Computed values

According to WC, the (110) surface of YSc4 (I4/m) (5.2 Å film) has a density of states within about 0.2 eV of the Fermi level of 2.644 states/eV per atom.
According to DFT (r2SCAN), the (110) ordered Ta1.5Nb0.5Mo surface (P4/mmm) (6.8-Å-thick slab) (remark: doubtful) has a density of states within about 0.2 eV of the Fermi level of 0.989 states/eV per atom.